formula & symmetry & case & method & defect formation enthalpy ΔHf [eV] \\
\hline
monoclinic Al3GaO6 & Cm & neutral vacant O site (Va(O)) (site 2 of 6), 30-atom cell, from the pure elements & MACE-MPA-0 (machine-learned potential) & 6.55 \\
Na2LiSbO4 & P-6m2 & neutral O vacancy (next to 1 Sb), under -1% of biaxial strain in the (0001) plane (on the ordered crystal's own axes), 32-atom cell, from the pure elements & SevenNet-0 (machine-learned potential) & 1.06 \\